Cr-doped wurtzite AlN with Cr on 8.33% of cation sites, zero pressure, one Al<sub>44</sub>Cr<sub>4</sub>N<sub>48</sub> SQS by r2SCAN+rVV10 (remark: the cell is held, and may deform if free) => effective polar phonon frequency (perpendicular to c) 616 cm-1, effective polar phonon frequency (along c) 604 cm-1
InGaZnO<sub>4</sub> [#10], (N<sub>O</sub> + V<sub>In</sub>) complex, Ga and Zn ordered in rows, charge +2, C1 symmetry, atom: the defect's N, with 2 O as neighbours by DFT (r2SCAN) => bond angle O-N-O 112 degrees